With r2SCAN+rVV10 shifted to the HSE06 gap, we obtain for PdGa2Br6Cl2 (space group C2/m) a n(0) of 1.97, an ε∞ of 3.86, an optical constant n at 589 nm of 2.06, a long-wavelength Δn of 0.246, a double refraction for 589 nm light of 0.335 and a reciprocal dispersive power of 11. Calculations on TiPdPtGa (space group F-43m) with DFT-r2SCAN yield a 400–700 nm absorption cross section per volume of a sphere in water in the small-particle limit of 15 μm²/μm³ and a 700–1350 nm absorption cross section per volume of a sphere in water in the small-particle limit of 6.4 μm²/μm³. With DFT-r2SCAN, we obtain for Fr4OsO6 (space group R-3c) a main component Vzz of the EFG tensor at O of 2.57 ×10²¹ V/m², an O quadrupolar asymmetry parameter ηQ of 0.06, an abs(CQ) for O of 1.59 MHz and a highest NQR transition frequency for O of 0.478 MHz. Calculations on RaSr2CoO5 (space group I4/mcm) with r2SCAN+U yield an electron occupation of the 3d subshell per cobalt atom of 6.7, a normalized first moment of the occupied Co 3d projected density of states about the VBM of -5.97 eV, an electron occupation of the 2p subshell per oxygen atom of 5.2 and a normalized first moment of the occupied O 2p projected density of states about the VBM of -2.58 eV. With DFT-r2SCAN, we obtain for Y3Rh4Ga2 (space group C2/m) a hyperbolic window width of 0.00 eV and an average interband contribution to Im(ε) in the 800–2500 nm range of 32. Calculations on Ag2In4Ga (space group C2/m) with DFT-r2SCAN yield a hyperbolic window width of 0.00 eV and an average interband contribution to Im(ε) in the 800–2500 nm range of 75. With DFT-r2SCAN, we obtain for Hf4GaC2S (space group P-6m2) a main component Vzz of the EFG tensor at Ga of -17.0 ×10²¹ V/m², a Ga quadrupolar asymmetry parameter ηQ of 0.00, an abs(CQ) for Ga of 70.2 MHz, a highest NQR transition frequency for Ga of 35.1 MHz, a main component Vzz of the EFG tensor at C of 0.32 ×10²¹ V/m² and a C quadrupolar asymmetry parameter ηQ of 0.00. Calculations on LaMg4Ni2 (space group P42/mnm) with DFT-r2SCAN yield a La 5d PDOS at EF (states/eV/La atom) of 0.88, a La 4f PDOS at EF (states/eV/La atom) of 0.074 and a Ni 3d PDOS at EF (states/eV/Ni atom) of 0.37. Calculations on Cu4Au3Al (space group Immm) with DFT-r2SCAN yield a heat of formation of -0.1 eV/atom. With DFT-r2SCAN, we obtain for SrPt3Cu2 (space group P6/mmm) a Sr 4d PDOS at EF (states/eV/Sr atom) of 0.090, a Pt 5d PDOS at EF (states/eV/Pt atom) of 0.54 and a Cu 3d PDOS at EF (states/eV/Cu atom) of 0.26. Calculations on Sr2Zn (space group I4/mmm) with DFT-r2SCAN yield an electron occupation of the 3d subshell per zinc atom of 10 and a barycentre of the filled part of the Zn 3d band referenced to the Fermi energy of -7.09 eV. With DFT-r2SCAN, we obtain for Y3Pd2Sn3 (space group P-62m) a 400–700 nm absorption cross section per volume of a sphere in water in the small-particle limit of 18 μm²/μm³ and a 700–1350 nm absorption cross section per volume of a sphere in water in the small-particle limit of 4.9 μm²/μm³.